Simulation summary

When the orthorhombic PtCa3N (101) surface (space group Pnma) is calculated with DFT-r2SCAN, the specific surface energy is 0.80 J m⁻².

We ran r2SCAN+rVV10 on monoclinic Ca5Si2N6 (space group C2/c) and found that its crystal density is 3.10 g/cm³, its decomposition energy (negative if stable) is -29 meV/atom and its E_coh per atom is 5.21 eV per atom.

When tetragonal Zr2Ba3O7 (space group I4/mmm) (atoms: as cut) is calculated with G₀W₀@r2SCAN, the one-shot GW band gap is 5.22 eV.

We ran DFT-r2SCAN on the monoclinic Al4Tc (010) surface (space group Cm) and found that its specific surface energy is 1.65 J m⁻².